Calculated properties

Hf(cyclo[C(CH2)CHCHCHCH])(CH3O)(MeCp)(CH3) adsorbed on Si-terminated HfSi(210) (axes b < c < a) by rev-vdW-DF2 (remark: an adsorbate's ring lies on the surface, and has nearly left its metal) => closest Hf(ads)–Si(surf) contact 2.83 Å, shortest bond from adsorbate Hf to surface Hf 3.31 Å, closest C(ads)–Hf(surf) contact 2.31 Å, closest H(ads)–Hf(surf) contact 2.24 Å, closest O(ads)–Hf(surf) contact 2.11 Å, max. Hf-C bond length (adsorbate) 2.61 Å